Calculated properties

Formula  Symmetry  System  Functional  Remark  Result  measured
cubic potassium cobalt fluoride  -  -  DFT-PBEsol  -  density of states within about 0.2 eV of the Fermi energy 0.900 states/eV per atom; spin polarization around the Fermi energy -99.91 %; maximum spin magnetic moment on a single atom 2.631 Bohr magnetons  ordered moment = 3.3 μB (perovskite, for Co)
Pb3Se2Te  Immm  -  DFT (LDA)  doubtful  effective mass of electrons 0.13 m0  -
Pt3PdGeSi3  Pm  +1.5% biaxial strain in the (100) plane  DFT (r2SCAN)  -  mean atomic volume 15.6 A^3/atom  -
Ni2PO5  I4_1/amd  -  DFT (r2SCAN)  -  theoretical band gap on the k-point mesh, which may exceed the true gap (0 if below 0.1 eV) 0.00 eV  -